Simulation summary

Compound	Symmetry	Case	Method	Result
CrAsO4	Pnma	-	r2SCAN+U	computed band gap 2.35 eV
HfGe	Pnma	-	r2SCAN meta-GGA	bulk modulus 137 GPa
Ca2Ti3O8	No. 12	-	the RPA on the bulk modulus (on r2SCAN's orbitals)	bulk modulus by the RPA 136 GPa
Th2N2Te	No. 139	-	r2SCAN meta-GGA	formation energy -2.08 eV per atom
V8Cr	I4/mmm	-	r2SCAN meta-GGA	largest atomic moment 0.82 μB; magnetisation 0.00 T; size of the spin polarisation at Fermi level 0.00 %; lead of parallel spins over the best other order -9 meV per magnetic atom
Li2SbF5	No. 8	-	r2SCAN meta-GGA	volume 13.8 Å³ per atom
MnCoB3	Cmcm	(151) surface	r2SCAN meta-GGA	work function 4.78 eV
lead zirconate titanate 50/50 (Pb2ZrTiO6)	No. 99	-	r2SCAN meta-GGA	net magnetic moment 0.00 μB per atom